When BaS2 [I4/mcm] is calculated with r2SCAN+rVV10, the rms displacement along one axis at 0 K (Ba) is 0.040 Å and the rms displacement along one axis at 0 K (S) is 0.058 Å. We ran r2SCAN+rVV10 on BiAl₂Se₄ (bismuth aluminum selenide) [#126] and found that its nearest neighbours (Al–Se) is 2.40 Å and its nearest neighbours (Bi–Se) is 2.96 Å. We ran DFT (r2SCAN) on BiCu<sub>2</sub>O<sub>2</sub>(AsO<sub>4</sub>) [Pnma] (300 K) and found that its median speed (heat carriers along the worst direction) is 1.6 km/s and its median lifetime (heat carriers along the worst direction) is 15 ps. When Sr<sub>4</sub>Bi<sub>2</sub>O [I4mm] is calculated with r2SCAN+SOC (remark: The undoped crystal's own electrons and holes change the coefficient by 10 μV/K or more up to 10¹⁸ per cm³ at 900 K, and the second set's often at heavier doping and lower temperature too. Those values hang on the gap, and on giving electrons and holes the same relaxation time. r2SCAN usually makes a gap too narrow. HSE06 gives these bands a gap of 0.88 eV), the undoped Seebeck coefficient (a, 600 K) is -69 μV/K, the undoped Seebeck coefficient (a, 900 K) is -52 μV/K, the undoped Seebeck coefficient (c, 600 K) is -52 μV/K and the undoped Seebeck coefficient (c, 900 K) is -4 μV/K.